Simulation summary

compound & system & theory & remark & out-of-plane IR intensity per cell [km/mol] \\
\hline
p(2×2) buckled-dimer reconstruction of clean Ge(100) & band of the antisymmetric deformation of CH3 bonded to N (mixed with the umbrella of CH3 bonded to N; 16 modes per cell) at the reacting site after the step Hf(NMe2)4 → Hf(NMe2)3* + NMe2*, 1.3 nm² cell & r²SCAN+rVV10 & not checked against measurements; the product may have lower forms & 22 \\
clean Rh(111) surface & band of the bend of CH bonded to two C and Rh (the 5th highest in wavenumber of 6 such; 2 modes per cell) at the reacting site after the step RuCp2 → Ru(C5H5)* + C5H5*, 1.0 nm² cell & PBEsol & not checked against measurements; the product may have lower forms & 0.0 \\